Calculated properties

Calculations on Pt(Ga) in AsGa with HSE06 (remark: unreliable, as a larger cell changes the relaxation energy greatly) yield a relaxation energy (hole capture at charge -1) of 0.19 eV.
With PW6B95-D3(BJ)//ωB97X-D3(BJ) (ωB97X-V for some structures), we obtain for the gas-phase reaction Ru(cymene) + Si(OH)3(Si(OH)3) → Ru(Si(OH)3)2(cymene) (second reactant: a molecular model of an oxygen vacancy, which is an Si-Si bond; surface modeled: silica; cymene: p-cymene) (remark: not checked against measurements; the new group bends back onto the metal, which a surface may not allow) a reaction enthalpy at 298 K of -296.2 kJ/mol.
With r²SCAN on HSE06 geometries, we obtain for W(Hf) in HfO4Zr [Pc] (polar orthorhombic phase, Hf and Zr in alternate (001) planes, charge -2, spin 1, about C1 symmetry, nucleus: Zr with 7 O at 2.04 to 2.27 Å, 3.42 Å from the atom with the most spin) (remark: hardly checked against measurements for such a metal; this charge is never the stable one; the isotropic part is numerically unsure by about 3 MHz; the isotropic part lacks core polarization; in a test radical the isotropic part was over 25% off the all-electron value) an isotropic ⁹¹Zr hyperfine coupling a of -7.14 MHz.
With DD-RSH-CAM, we obtain for Bi(Sc) in cubic O3Sc2 (on the 8a site with 6 O neighbours at a mean 2.12 Å) (remark: a further charge may be stable) a highest stable charge of 2 e and a lowest stable charge of -2 e.
Calculations on vacancy-assisted Re migration in Al3Ru2 [I4/mmm] (on Ru's site, paired with a vacancy of Ru) with r2SCAN yield a Bader charge of Re (at the transition state) of -2.32 e, a magnetic moment of Re (at the transition state) of 0 μB, a relaxation volume (at the transition state) of 3.7 Å³ and a shortest Re-Al distance (at the transition state) of 2.38 Å.
Calculations on the band of the antisymmetric C-H stretch of CH3 bonded to Si (mixed with the antisymmetric C-H stretch of CH3 bonded to N; 4 modes per cell) at the reacting site after the step SiMe2(NMe2)2 → SiMe2(NMe2)* + NMe2* on bare (0001) surface of α-Al2O3 (1.4 nm² cell) with rev-vdW-DF2 (remark: other bonds also changed, which the equation doesn't show; the product may have lower forms) yield a mean length of the stretching bonds of 1.103 Å.
With PBE0-D3(BJ)/SMD//B3LYP-D4, we obtain for the aqueous reaction HF + Sc(OH)2(NHScF(OH)(H2O))(H2O) → Sc(OH)2(NH2)(H2O) + ScF2(OH)(H2O) (undissociated molecules at 1 mol/L in pure water, no explicit solvent) (remark: checked against only a few measurements; the continuum hydrates HF too weakly) a Gibbs energy of reaction at 25 °C of -109.8 kJ/mol.
Calculations on Tl on Si's site at the perfect screw dislocation in Si [Fd-3m] (Burgers vector 1/2⟨110⟩, line along ⟨110⟩, core structure: glide set, reconstructed with a double period, one defect per 15.4 Å of line) with r2SCAN yield a distance from Tl to its nearest atom (at the core, charge -1) of 2.54 Å, a Löwdin charge of Tl (at the core, charge -1) of -0.18 e, a distance of its best site from the core's centre (charge -1) of 0.9 Å and an excess Voronoi volume of its best site in the clean core (charge -1) of 4.7 %.
Calculations on the reaction Hf(N(CH3)2)4* → Hf(CH3NCH2)(N(CH3)2)3* + H* on Si-terminated HfSi(210) (axes b < c < a) with RPBE//rev-vdW-DF2 (remark: this method puts whole depositions too far uphill) yield a reaction energy (each species adsorbed separately) of -0.02 eV.
Calculations on aqueous Al-O scission with H2O2 as the etching species (no O-O cleavage, AlCl2(H2O)-OAl(OH)2(H2O) cluster for Al2O3) (3 further explicit waters, etchant at 1 mol/L, a path on which the metal first binds the new group) with PBE0-D3(BJ)/SMD//B3LYP-D4 (remark: this method missed its lab check; the change with temperature is unreliable; the metal has fewer neighbors than in many solids, so may react far more easily than its film; the metal may hold too few waters; ωB97M-V's barriers on metals are below measured ones; forms with a further bridge, which can be much lower, were left out) yield a log10 of the Eyring rate per bond in s⁻¹ (80 °C, 1 mol/L of etchant) of 4.0.
Calculations on the product complex of the gas-phase abstraction Ru(CH2CHCH2)2(cod) + OH → Ru(cyclo[CH2CH2CHCHCH2CHCHCH])(CH2CHCH2)2 + H2O (doublet; cod: 1,5-cyclooctadiene) with PW6B95-D3(BJ)//ωB97X-D3(BJ) (remark: not checked against measurements) yield an enthalpy at 298 K relative to the separated reactants of -127.2 kJ/mol.
With PBE0-D3(BJ)/SMD//B3LYP-D4, we obtain for the wet-etch step in which aqueous HF2⁻ breaks the Si-H bond of the silicon model cluster SiH(SiH3)2-H (1 further explicit water, etchant at 1 mol/L, associative path) (remark: this method missed its lab check; no saddle was found, so a constrained structure stands in for it; with so few waters the separated reactants lie too high, so the etchant seems too reactive) a Gibbs energy of the second transition state relative to the separated reactants (Si-H breaks and H transfer, 25 °C) of 83.3 kJ/mol.
With RPBE on r²SCAN geometries, we obtain for Pd(C) in CNb [Fm-3m] (remark: not checked against measurements; the ideal crystal is unstable in this method) a solution energy (against bulk Pd and diamond) of 3.04 eV.
With HSE06, we obtain for Cd on Zr's site in monoclinic ZrO2 [P21/c] (charge -1, spin 1/2, about C1 symmetry, nucleus: O with 3 Zr at 2.14 to 2.24 Å and 1 Cd at 2.34 Å, 2.68 Å from the atom with the most spin) (remark: this charge is never the stable one) a principal ¹⁷O hyperfine value (smallest in size) of 0.48 MHz, a principal ¹⁷O hyperfine value (middle in size) of 0.97 MHz, a principal ¹⁷O hyperfine value (largest in size) of -15.9 MHz and a core-polarization part of the isotropic ¹⁷O hyperfine coupling of 4.59 MHz.
Calculations on the reaction Ni* + 2 Cl* + H2(g) → NiHCl(g) + HCl(g) at the added Ni atom (originally bonded to 4 Cl) on NiCl2(10-14) slab with one more NiCl2 unit (1.44 nm² cell) with RPBE//r²SCAN+rVV10 (remark: r2SCAN+rVV10 missed its lab check on which materials etch; its electronic state is in doubt) yield an overall reaction energy per atom removed of 1.72 eV.
Calculations on interstitial lithium at the 30° Shockley partial with an carbon core in CSi [F-43m] (Burgers vector 1/6⟨112⟩, line along ⟨110⟩, glide plane (111), core structure: glide set, with its core atoms paired along the line, one defect per 12.3 Å of line) with HSE06 on r²SCAN geometries (remark: the same calculation in r2SCAN missed its lab check in Si) yield a binding energy to the dislocation (positive if they attract, charge +1) of 0.46 eV.